r²SCAN predicts that an In atom (neighbours O at 2.08, 2.09, 2.18, 2.21 and 2.23 Å; nearest metal Ga at 3.08 Å; 4.6 Å from the defect) at an O vacancy (charge +1; the missing O was bonded to 1 In, 1 Ga and 1 Zn; nearest metals Ga at 1.7 Å, Zn at 2.1 Å, In at 2.4 Å, Zn at 3.0 Å and Ga at 3.5 Å) in a-InGaZnO₄ (remark: not checked against measurements; a learned potential made the glass; this method's Ga and In couplings were 30 to 70% too small in two measured radicals; the isotropic part lacks core polarization; this form is never the stable one in HSE06) has an isotropic hyperfine constant A_iso of ¹¹⁵In of 50.6 MHz, a principal ¹¹⁵In hyperfine coupling constant of least magnitude of 48.7 MHz, a middle eigenvalue of the In-115 hyperfine matrix (ordered by magnitude) of 48.9 MHz and a ¹¹⁵In hyperfine coupling tensor principal component (largest in magnitude) of 54.1 MHz.